{"formula": "α-nickel(II) sulfide", "case": "[1-100] axis strained uniaxially by -1.6%", "xc": "DFT-LDA", "remark": "doubtful", "mean magnitude of the group velocity on the Fermi surface [10⁵ m/s]": 3.514}
{"formula": "NiCu", "sg": "R-3m", "case": "constrained to the PtCu lattice", "xc": "DFT-LDA", "mean magnitude of the group velocity on the Fermi surface [10⁵ m/s]": 2.908, "max. atomic spin moment ms [μB]": 0.309}
{"formula": "AuLi", "sg": "P6₃/mmc", "xc": "r2SCAN meta-GGA", "remark": "doubtful", "mean magnitude of the group velocity on the Fermi surface [10⁵ m/s]": 8.127}
{"formula": "hcp cadmium", "case": "+1.5% (10-10) biaxial strain, out-of-plane dimension fixed", "xc": "DFT (PBEsol)", "mean magnitude of the group velocity on the Fermi surface [10⁵ m/s]": 12.96, "free-carrier plasma energy averaged over all directions [eV]": 7.943, "direction-averaged ρλ [10⁻¹⁶ Ω m²]": 11.75, "average in-plane normal stress (+ tensile, − compressive) [GPa]": 1.917}
{"formula": "nickeline (nickel arsenide)", "sg": "P6₃/mmc", "case": "biaxial ε∥ = -1%, (0001) plane", "xc": "r2SCAN meta-GGA", "remark": "doubtful", "mean magnitude of the group velocity on the Fermi surface [10⁵ m/s]": 6.105}
{"formula": "AlRh", "sg": "P3m1", "xc": "DFT (PBE)", "remark": "doubtful", "mean magnitude of the group velocity on the Fermi surface [10⁵ m/s]": 4.504}
{"formula": "L12 scandium trialuminide", "sg": "Pm-3m", "xc": "DFT (PBE)", "remark": "doubtful", "mean magnitude of the group velocity on the Fermi surface [10⁵ m/s]": 6.986}
{"formula": "L11 PtCu", "sg": "R-3m", "case": "P = 15 GPa", "xc": "r2SCAN meta-GGA", "mean magnitude of the group velocity on the Fermi surface [10⁵ m/s]": 8.421, "free-carrier plasma energy averaged over all directions [eV]": 7.500, "ωp (basal plane) [eV]": 8.387, "bare c-axis plasma frequency ωp,c [eV]": 5.296, "direction-averaged ρλ [10⁻¹⁶ Ω m²]": 7.896, "in-plane ρ0 × λ (⊥ c) [10⁻¹⁶ Ω m²]": 6.420}